{"compound": "Cd2TaNbO7", "space_group": "Cm", "method": "r²SCAN", "mass per unit volume [g/cc]": 5.933, "mean distance to the closest neighbouring atom [Å]": 1.930, "unit-cell parameter a [Å]": 6.788, "b-axis length [Å]": 9.371, "c [Å]": 5.467, "conventional-cell β [deg]": 100.6}